DFT results

Formula & Space group & System & Functional & Remark & Formation enthalpy [eV] \\
\hline
Ti$_{4}$CN & No. 65 & neutral Ti vacancy (next to 1 C and 2 N), vs. pure elements, 24 atoms/cell & LDA & - & 4.6 \\
Hf$_{4}$S$_{2}$Se$_{3}$Te$_{3}$ & No. 156 & neutral Te vacancy (site 2 of 3), vs. pure elements, 36 atoms/cell & optB88-vdW & doubtful: it includes the strain energy of another functional's geometry & 2.6 \\
Zr$_{3}$CN$_{2}$ & No. 164 & neutral Zr vacancy (next to 3 C and 3 N), vs. pure elements, 24 atoms/cell & PBE & doubtful: it includes the strain energy of another functional's geometry & 5.1 \\
zinc silicon nitride & No. 156 & neutral native Si interstitial, vs. pure elements, 36 atoms/cell & PBE & doubtful: it includes the strain energy of another functional's geometry & 4.5 \\
Ge$_{5}$Si & No. 146 & neutral Ge vacancy (site 6 of 6), Ge-rich limit, 24-atom supercell & rev-vdW-DF2 & doubtful: it includes the strain energy of another functional's geometry & 2.0 \\
WMoSe$_{4}$ & No. 187 & neutral Se vacancy (next to 3 W), vs. pure elements, 24 atoms/cell & LDA & doubtful: it includes the strain energy of another functional's geometry & 3.3 \\
GaAl2PAs2 & P3m1 & neutral P interstitial, 24-atom cell, from the pure elements & PBEsol & - & 2.9 \\
ScAl & No. 166 & neutral Sc-on-Al antisite defect, Sc-rich chemical potentials, 32 atoms per supercell, biaxial ε$_{∥}$ = +4.5% in (111) & MACE-MPA-0 (machine-learned potential) & - & 0.0 \\